Compound, System, Method, Remark, Result
gas-phase dissociative electron attachment e⁻ + SnCl3(OEt) → SnCl2(OEt) + Cl⁻, -, CCSD(T)//ωB97X-D3(BJ), not checked against measurements, thermochemical threshold energy at 0 K 0.11 eV
bare InP(110), "band of the antisymmetric C-H stretch of CH3 bonded to N (the lower in wavenumber of 2 such; one mode per cell) at the reacting site after the step SiMe3(NMe2) → SiMe3* + NMe2*, 1.5 nm² cell", r2SCAN+rVV10, the product may have lower forms, harmonic wavenumber 2933 cm-1; anharmonic wavenumber (Morse estimate) 2801 cm-1; harmonic wavenumber with D in place of H 2168 cm-1